| Compound | Space group | Method | Result |
|---|---|---|---|
| Sn₃PbSe₄ | Pm-3m | PBE | highest zone-center phonon frequency of the computed cell 94.21 cm-1; ΔH_mix relative to SnSe (Fm-3m) and PbSe (Fm-3m) 4.040 meV atom⁻¹ |
| TiO2 | P3221 | PBEsol | highest zone-center phonon frequency of the computed cell 975.1 cm-1 |